According to rev-vdW-DF2 on r2SCAN+rVV10 geometries, one aluminum atom on an unsupported, defect-free monolayer of 1H-MoS₂ (remark: the same calculation in r2SCAN+rVV10 missed its lab check) has an adsorption energy at the most stable site, relative to the isolated atom (positive = bound) of 1.50 eV and an ETS − E_free atom for penetration through the sheet of 2.31 eV.
At the transition-state theory on ωB97M-V//r2SCAN+rVV10 level, the reaction OH* + BuSH → SBu* + H2O (BuSH = butanethiol) on methylated a-SiO₂ (SiOCH model) with 2.8 Si-CH₃ and 1.4 OH per nm² (A = 1.45 nm², P = 10 Pa) (remark: r2SCAN+rVV10 missed its lab check on sticking probabilities; one patch of a glass that a learned potential made; the slab may have a lower form; with estimated vibrations) shows a log10 of net reaction events per site per second at 150 °C, disregarding competing reactions of -14.2, a log10 of net reaction events per site per second at 250 °C, disregarding competing reactions of -11.8, a log10 of net reaction events per site per second at 350 °C, disregarding competing reactions of -10.1 and a log10 of net reaction events per site per second at 450 °C, disregarding competing reactions of -8.8.